According to LAK on r2SCAN geometries, GaP:Si (F-43m, N_Si = 3.9×10²⁰ cm⁻³, 1.56% of Ga sites) (periodically doped with neutral impurities, r2SCAN cell parameters from before doping, excluding SOC) (remark: not checked against measurements; the sampled k-points may miss some valleys) has an electron Fermi energy (E<sub>F</sub> − E<sub>c</sub>) with the donors replaced by host atoms and their electrons compensated by jellium of 0.138 eV.
At the LAK on r2SCAN geometries level, InSb:Sn (F-43m, N_Sn = 2.3×10²⁰ cm⁻³, 1.56% of In sites) (periodic dopant array, charge state q = 0, cell fixed to the undoped r2SCAN+rVV10 lattice, no SOC) (remark: not checked against measurements; the sampled k-points may miss some valleys) shows a Fermi level position with respect to the conduction band edge (E<sub>F</sub> − E<sub>c</sub>) of 0.785 eV.
According to LAK on r2SCAN geometries, Zn2SnO4 (P4122) with W on 6.25% of the Zn sites (1.5×10²¹ cm⁻³) (periodic array of neutral dopants, site beside 6 O, at the undoped r2SCAN lattice, site symmetry 2, no spin-orbit coupling) (remark: not checked against measurements) has a Fermi level position with respect to the conduction band edge (E<sub>F</sub> − E<sub>c</sub>) of 1.381 eV.
At the LAK on r2SCAN geometries level, Si-doped BAs (F-43m, 6.25% of B sites substituted, 2.3×10²¹ cm⁻³) (periodically doped with neutral impurities, r2SCAN cell parameters from before doping, excluding SOC) (remark: not checked against measurements) shows a Fermi energy measured from the bottom of the conduction band for rigid filling of the undoped host bands with as many electrons of 0.436 eV and a D(E<sub>F</sub>) for rigid bands of the pure host at matched electron density of 9.3e+21 per eV per cm³.
According to r2SCAN, β-Ga2O3 (C2/m) with P on 1.67% of the Ga sites (6.3×10²⁰ cm⁻³) (periodic array of neutral dopants, site beside 4 O, at the undoped r2SCAN lattice, site symmetry m, no spin-orbit coupling) (remark: not checked against measurements) has a Fermi energy measured from the bottom of the conduction band for rigid filling of the undoped host bands with as many electrons of 1.212 eV and a D(E<sub>F</sub>) for rigid bands of the pure host at matched electron density of 2e+21 per eV per cm³.
According to LAK on r2SCAN geometries, Zn<sub>2</sub>SnO<sub>4</sub> (P<sub>4122</sub>) with 6.25% of the Zn sites occupied by Si (1.5×10²¹ cm⁻³) (uncharged dopants in a regular array, each next to 4 oxygen atoms, r2SCAN lattice as before doping, point symmetry 2 at the dopant, SOC ignored) (remark: not checked against measurements; another form is close in energy, and other methods may prefer it) has a Fermi level position with respect to the conduction band edge (E<sub>F</sub> − E<sub>c</sub>) of 1.866 eV.
According to TASK on r2SCAN geometries, InAs (F-43m) with Hf on 3.12% of the In sites (5.6×10²⁰ cm⁻³) (periodic array of neutral dopants, at the undoped r2SCAN+rVV10 lattice, no spin-orbit coupling) (remark: not checked against measurements; dopant states pin the Fermi level, so the carrier count is an estimate) has a Fermi energy measured from the bottom of the conduction band for rigid filling of the undoped host bands with as many electrons of 0.922 eV and a D(E<sub>F</sub>) for rigid bands of the pure host at matched electron density of 4.4e+20 per eV per cm³.
At the TASK on r2SCAN geometries level, monoclinic β-Ga<sub>2</sub>O<sub>3</sub> (C2/m) with 2.5% of the Ga atoms replaced by Ta (9.5×10²⁰ cm⁻³) (neutral impurity under periodic boundary conditions, site surrounded by 6 O, site-symmetry group m (C<sub>s</sub>), cell held at the undoped r2SCAN lattice, without spin-orbit coupling) (remark: not checked against measurements) shows a Fermi energy measured from the bottom of the conduction band for rigid filling of the undoped host bands with as many electrons of 0.971 eV and a D(E<sub>F</sub>) for rigid bands of the pure host at matched electron density of 1.8e+21 per eV per cm³.
According to LAK on r2SCAN geometries, CdSe:Ga (wurtzite, P63mc) with Ga_Cd on 6.25% of the Cd sublattice, 1.1×10²¹ cm⁻³ (periodic dopant array, charge state q = 0, cell fixed to the undoped r2SCAN+rVV10 lattice, no SOC) (remark: not checked against measurements) has an electron Fermi energy (E<sub>F</sub> − E<sub>c</sub>) with the donors replaced by host atoms and their electrons compensated by jellium of 1.422 eV.
At the r2SCAN level, c-SrTiO<sub>3</sub>:Y (Pm-3m) with Y_Sr on 6.25% of Sr sites, 1.0×10²¹ cm⁻³ (periodically doped with neutral impurities, r2SCAN cell parameters from before doping, excluding SOC) (remark: not checked against measurements; forms that distort the whole host were lower) shows an electron Fermi energy (E<sub>F</sub> − E<sub>c</sub>) with the donors replaced by host atoms and their electrons compensated by jellium of 0.153 eV.
According to TASK on r2SCAN geometries, anatase TiO<sub>2</sub> (I41/amd) doped with Ta on 1.56% of the Ti sites (4.6×10²⁰ cm⁻³) (periodically doped with neutral impurities, r2SCAN cell parameters from before doping, excluding SOC) (remark: not checked against measurements) has a Fermi energy measured from the bottom of the conduction band for rigid filling of the undoped host bands with as many electrons of 0.202 eV and a D(E<sub>F</sub>) for rigid bands of the pure host at matched electron density of 3.8e+21 per eV per cm³.
According to LAK on r2SCAN geometries, c-SrTiO<sub>3</sub>:La (Pm-3m) with La_Sr on 6.25% of Sr sites, 1.0×10²¹ cm⁻³ (periodically doped with neutral impurities, r2SCAN cell parameters from before doping, excluding SOC) (remark: not checked against measurements; forms that distort the whole host were lower) has an electron Fermi energy (E<sub>F</sub> − E<sub>c</sub>) with the donors replaced by host atoms and their electrons compensated by jellium of 0.149 eV.
At the TASK on r2SCAN geometries level, AlSb:Te (F-43m, N_Te = 2.7×10²⁰ cm⁻³, 1.56% of Sb sites) (periodic dopant array, charge state q = 0, cell fixed to the undoped r2SCAN+rVV10 lattice, no SOC) (remark: not checked against measurements) shows a Fermi level position with respect to the conduction band edge (E<sub>F</sub> − E<sub>c</sub>) of 0.114 eV.
At the TASK on r2SCAN geometries level, InN (P63mc) with Se on 2.78% of the N sites (8.9×10²⁰ cm⁻³) (periodic array of neutral dopants, at the undoped r2SCAN lattice, no spin-orbit coupling) (remark: not checked against measurements) shows a Fermi level position with respect to the conduction band edge (E<sub>F</sub> − E<sub>c</sub>) of 1.525 eV.
According to HSE06 on r2SCAN geometries, Sb-doped diamond (Fd-3m) with [Sb] = 1.4×10²¹ cm⁻³ (0.781 at.% on C sites) (periodically doped with neutral impurities, r2SCAN cell parameters from before doping, excluding SOC) (remark: not checked against measurements) has a Fermi level position with respect to the conduction band edge (E<sub>F</sub> − E<sub>c</sub>) of 0.254 eV.
According to HSE06 on r2SCAN geometries, Zn<sub>2</sub>SnO<sub>4</sub> (P<sub>4122</sub>) with 6.25% of the Zn sites occupied by Zr (1.5×10²¹ cm⁻³) (uncharged dopants in a regular array, each next to 6 oxygen atoms, r2SCAN lattice as before doping, point symmetry 2 at the dopant, SOC ignored) (remark: not checked against measurements; another form is close in energy, and other methods may prefer it) has a Fermi energy measured from the bottom of the conduction band for rigid filling of the undoped host bands with as many electrons of 1.938 eV and a D(E<sub>F</sub>) for rigid bands of the pure host at matched electron density of 3.4e+21 per eV per cm³.
At the LAK on r2SCAN geometries level, Se_P-doped InAlP<sub>2</sub> (P-4m2) at 3.12% site fraction, 6.8×10²⁰ Se/cm³ (non-SOC calculation, ordered alloy host at its undoped r2SCAN lattice constants, periodic neutral impurity array) (remark: not checked against measurements) shows a Fermi energy measured from the bottom of the conduction band for rigid filling of the undoped host bands with as many electrons of 0.248 eV and a D(E<sub>F</sub>) for rigid bands of the pure host at matched electron density of 5.2e+21 per eV per cm³.
At the TASK on r2SCAN geometries level, Sn-doped BAs (F-43m, 3.12% of B sites substituted, 1.1×10²¹ cm⁻³) (periodically doped with neutral impurities, r2SCAN cell parameters from before doping, excluding SOC) (remark: not checked against measurements) shows an electron Fermi energy (E<sub>F</sub> − E<sub>c</sub>) with the donors replaced by host atoms and their electrons compensated by jellium of 0.313 eV.
According to TASK on r2SCAN geometries, AlP:S (F-43m, N_S = 3.8×10²⁰ cm⁻³, 1.56% of P sites) (periodically doped with neutral impurities, r2SCAN cell parameters from before doping, excluding SOC) (remark: not checked against measurements) has an electron Fermi energy (E<sub>F</sub> − E<sub>c</sub>) with the donors replaced by host atoms and their electrons compensated by jellium of 0.247 eV.
According to r2SCAN, InP:Hf (F-43m, N_Hf = 6.1×10²⁰ cm⁻³, 3.12% of In sites) (periodic dopant array, charge state q = 0, cell fixed to the undoped r2SCAN+rVV10 lattice, no SOC) (remark: not checked against measurements; dopant states pin the Fermi level, so the carrier count is an estimate) has a Fermi level position with respect to the conduction band edge (E<sub>F</sub> − E<sub>c</sub>) of 0.476 eV.
At the r2SCAN level, O-doped InN (P63mc, 6.25% of N sites substituted, 2.0×10²¹ cm⁻³) (periodically doped with neutral impurities, r2SCAN cell parameters from before doping, excluding SOC) (remark: not checked against measurements) shows a Fermi energy measured from the bottom of the conduction band for rigid filling of the undoped host bands with as many electrons of 2.065 eV and a D(E<sub>F</sub>) for rigid bands of the pure host at matched electron density of 3e+21 per eV per cm³.